[r2SCAN+rVV10] chalcopyrite MgSiP2, face: (2 1 1): average surface energy γ_avg of the Wulff particle = 1.04 J m⁻², relative area of the most exposed facet family in the Wulff construction = 56 %, flatness of the equilibrium crystal shape = 1.05, elongation of the equilibrium morphology = 1, sphericity of the Wulff shape = 0.92, formation energy ΔEf for a 5 nm crystallite = -0.342 eV per atom
[r2SCAN] Mo [Im-3m]: average surface energy γ_avg of the Wulff particle = 3.12 J m⁻², relative area of the most exposed facet family in the Wulff construction = 49.8 %, flatness of the equilibrium crystal shape = 1, elongation of the equilibrium morphology = 1, sphericity of the Wulff shape = 0.97, formation energy ΔEf for a 5 nm crystallite = 0.379 eV per atom; vs experimental value: mean surface energy 2.2 J/m² (bcc)
[r2SCAN] Ti3SnN [Pm-3m]: average surface energy γ_avg of the Wulff particle = 1.545 J m⁻², relative area of the most exposed facet family in the Wulff construction = 40 %, flatness of the equilibrium crystal shape = 1, elongation of the equilibrium morphology = 1, sphericity of the Wulff shape = 0.95, formation energy ΔEf for a 5 nm crystallite = -0.798 eV per atom
[LDA] Y4HfN5 [Immm, orthorhombic]: average surface energy γ_avg of the Wulff particle = 1.34 J m⁻², flatness of the equilibrium crystal shape = 1.036, elongation of the equilibrium morphology = 1.01, sphericity of the Wulff shape = 0.81, formation energy ΔEf for a 5 nm crystallite = -1.925 eV per atom